Compound & Symmetry & Method & Remark & Magnetic moment [μB per atom] \\
\hline
BeGd$_2$SiO$_6$ & R$\bar{3}$ & r2SCAN meta-GGA & - & 0.00 \\
Re$_4$Cr$_4$Mo$_4$Si$_{23}$ & C2 & r2SCAN meta-GGA & - & 0.00 \\
Ag3F4 & R-3m & r2SCAN+rVV10 & the magnetic order is undecided & 0.10 \\
ordered CuTe$_{0.75}$S$_{0.25}$ & I$\bar{4}$2m & r2SCAN+rVV10 & - & 0.00 \\
Al$_7$CdZr$_2$Ba$_2$ & P$\bar{3}$m1 & r2SCAN meta-GGA & - & 0.00 \\
Bi$_3$AsTe$_6$ & R3m & HSE06+D3 & - & 0.00 \\
ZnCuLiGeS$_4$ & I$\bar{4}$ & HSE06+D3 & - & 0.00 \\
ReCuO$_4$ & Fd$\bar{3}$m & r2SCAN+U & - & 0.00 \\
Pd$_6$LaCa & P4/mmm & r2SCAN meta-GGA & - & 0.00 \\
ordered BSe$_{0.4}$S$_{0.6}$ & R$\bar{3}$m & r2SCAN+rVV10 & - & 0.00 \\
Ir$_4$KSi$_3$ & P4/mmm & r2SCAN meta-GGA & - & 0.00 \\
Sr$_8$Ag$_7$CuAs$_8$O$_{32}$ & Cmm2 & r2SCANh & - & 0.00 \\